Calculated properties

| Formula | Symmetry | System | Method | Remark | Result |
|---|---|---|---|---|---|
| tetragonal Al4Au3GeLa2 | P-4m2, No. 115 | uniaxial [100] strain of -3%, laterally clamped | r2SCAN+SOC | - | electronic density of states near the Fermi level (within about 0.2 eV) 0.350 states/eV per atom; energy relative to the unstrained structure 9.694 meV atom⁻¹; σ (uniaxial, tension positive) -5.203 GPa |
| cubic PdRuSc2 | Fm-3m, No. 225 | - | r2SCAN | - | electronic density of states near the Fermi level (within about 0.2 eV) 0.332 states/eV per atom; average electron speed at the Fermi level 5.073 10⁵ m/s; Hill-averaged shear modulus GH 56.12 GPa; Hill Young's modulus EH 148.6 GPa; C11 215.8 GPa; C12 102.7 GPa |
| orthorhombic MnRu3 | Pmmn, No. 59 | - | PBEsol | doubtful | electronic density of states near the Fermi level (within about 0.2 eV) 0.916 states/eV per atom |
| orthorhombic Cr3Ni5 | Cmmm, No. 65 | - | LDA | doubtful | electronic density of states near the Fermi level (within about 0.2 eV) 1.342 states/eV per atom; spin polarization near EF 36.09 %; maximum site-projected spin moment 1.036 Bohr magnetons |